Simulation summary

With GGA-PBEsol, we obtain for GaAs (gallium(III) arsenide) in P42/mnm (+1.2% (001) biaxial strain) a calculated E_g^dir of 0.347 eV. In the lab, unstrained GaAs (F-43m) shows a band gap of 1.4 eV (300 K).
With r²SCAN, we obtain for ZrSi5C6 in R3 (remark: without LO-TO splitting) a highest-frequency Γ mode without LO–TO splitting of 903 cm-1.
With PET-MAD-S 1.6 (machine-learned potential), we obtain for Ti6MoSn in Pm-3 an atomic volume of 17.2 A^3/atom.
Calculations on Ru2Cu in I4/mmm (on the lattice of Ru2Pt) with GGA-PBEsol yield a ρ_ph(300 K) in the ab plane of 8.270 μΩ cm, a ρ_c (phonon-limited, 300 K) of 14.18 μΩ cm and a mean free path of electrons at 300 K of 6.919 nm.
Calculations on Ta2MoLi in P4/mmm with GGA-PBEsol yield a B_0 of 150 GPa.
Calculations on 2H-SnS2 in P-3m1 (+1.6% biaxial strain in the (10-10) plane, other dimensions held) with r²SCAN+D3(BJ) yield a strain-induced change in total energy of 3.211 meV/atom and an average in-plane normal stress (+ tensile, − compressive) of 1.334 GPa.
Calculations on Na2Pb2Se3 in C2/m with BLYP yield a calculated energy gap of 1.50 eV.
Calculations on FeCoSi4 in I422 with HSE yield an atomic volume of 11.7 A^3/atom.
With HSE, we obtain for TiMo2Al2 in P4/mbm a formation enthalpy of -0.30 eV/atom.
With r²SCAN, we obtain for NaLiTe in Pnma a calculated energy gap of 3.09 eV.
Calculations on SrHfNb2O8 in P-3m1 with r²SCAN yield an effective mass of electrons of 1.00 mₑ.
With HSE06+D3(BJ), we obtain for SbNTe in P21/c a calculated E_g^dir of 1.217 eV, a harmonic average of the effective mass of holes over crystal directions of 0.255 mₑ, a modulus of rigidity (Hill average) of 5.46 GPa, a Hill-averaged Young's modulus of 13.59 GPa and a Poisson's ratio (Voigt–Reuss–Hill average) of 0.244.